Calculations on CaZnGa2 (R-3m, #166) with hybrid DFT (HSE06) yield a lowest optical phonon at the zone centre (negative if imaginary) of 62.24 cm⁻¹. With DFT (r2SCAN), we obtain for ScPt2Pb (Fm-3m) (on the lattice of ScCo2Pb) a lowest optical phonon at the zone centre (negative if imaginary) of 94.71 cm⁻¹. Calculations on MgPd3Co2 (P-3m1) with PET-OMat-S (machine-learned potential) yield a lowest optical phonon at the zone centre (negative if imaginary) of 52.78 cm⁻¹. With rVV10, we obtain for Hf2TiSe3S3 (P1, #1) (at 4.5 GPa) a lowest optical phonon at the zone centre (negative if imaginary) of 59.61 cm⁻¹. Calculations on V2In (I4/mmm, #139) (-2% (001) biaxial strain) with PET-MAD-S 1.6 (machine-learned potential) yield a lowest optical phonon at the zone centre (negative if imaginary) of 173.2 cm⁻¹. With rVV10, we obtain for Ba2SCl2 (P-3m1, #164) a lowest optical phonon at the zone centre (negative if imaginary) of 64.04 cm⁻¹. With PET-OMAD-S (machine-learned potential), we obtain for ScGaAl2N4 (Cmmm, #65) (under uniaxial strain of -1.5% in the [100] direction) a lowest optical phonon at the zone centre (negative if imaginary) of 198.4 cm⁻¹. With DFT (PBEsol), we obtain for Lu2AuCuGe2 (P3m1) a lowest optical phonon at the zone centre (negative if imaginary) of 84.92 cm⁻¹.